DFT results

crystal & symmetry & case & theory & d$_{NN}$(Cu–N) at q = +2 [Å] & d$_{NN}$(Cu–N) at q = +1 [Å] & d$_{NN}$(Cu–B) at q = -1 [Å] \\
\hline
boron nitride (BN) & F-43m, #216 & Cu interstitial & r²SCAN & 1.71 & 1.76 & 1.71 \\